Formula & Symmetry & System & Theory & Remark & Result \\
\hline
La$_6$BiAs$_3$Te$_2$ & P-1 & - & HSE06 hybrid DFT & - & DOS within ~0.4 eV of E$_F$ 0.313 states/eV per atom \\
Ti3Ta3Ge4 & C2 & Si substituting for Ge (site 2 of 3), 1 in 12 & BLYP & doubtful: it includes the strain energy of another functional's geometry & substitution energy E$_{sub}$ -0.51 eV \\
Au$_2$CuSn & R3m & Zn$_\text{Au}$ (11-fold site), 6.25% Zn & HISS & - & DOS within ~0.4 eV of E$_F$ 0.236 states/eV per atom \\
Mn$_3$PtS$_8$ & R-3m & two-dimensional crystal, 1 layer & r2SCAN meta-GGA & - & reciprocal of the direction-averaged inverse hole effective mass 0.750 m_0; highest spin magnetic moment among all atomic sites 3.127 μB \\
InGa5Sb6 & R3 & neutral Ga interstitial, 24-atom cell & DFT-LDA & - & computed ε(lowest unoccupied) − ε(highest occupied) 0.000 eV \\
Ti$_5$Pt$_3$ & P-4m2 & neutral V$_\text{Ti}$ (6-fold site), 32-atom cell & r2SCAN meta-GGA & - & maximum host-atom displacement 0.099 angstrom \\
alpha-MoB$_2$ & P6/mmm & Cu$_\text{Mo}$, 12.5% Cu & HSE06 hybrid DFT & - & DOS within ~0.4 eV of E$_F$ 0.325 states/eV per atom \\
Tl2CrFeF6 & I4/mmm & neutral Li interstitial, 30-atom cell & r2SCAN meta-GGA & doubtful: the moment doesn't fit the electron count, so bands are partly filled on this k-mesh & total spin moment per cell 23.35 μB; highest spin magnetic moment among all atomic sites 3.773 μB \\